When the gas-phase dissociative electron attachment e⁻ + TeHF → TeF + H⁻ is calculated with r2SCAN-D4//ωB97X-D3(BJ) (remark: not checked against measurements), the thermochemical threshold energy at 0 K is 1.91 eV.